Computed values

## triclinic Ca₂Fe₃O₈ (calcium iron oxide) (P1̄)
r²SCAN results
calculated band gap: 0.85 eV